{"formula": "CdI2-type SiS₂", "xc": "vdW-DF2", "electron band mass [m0]": 0.41}
{"formula": "HgTl₂PbBr₄", "sg": "C2/m", "xc": "PBEsol", "electron band mass [m0]": 0.29}
{"formula": "KAlS₂", "sg": "C2", "xc": "SCAN", "electron band mass [m0]": 0.39}
{"formula": "ZnN₆", "sg": "C2", "case": "-3% biaxial strain in the (001) plane", "xc": "optPBE-vdW", "remark": "doubtful", "electron band mass [m0]": 1.55}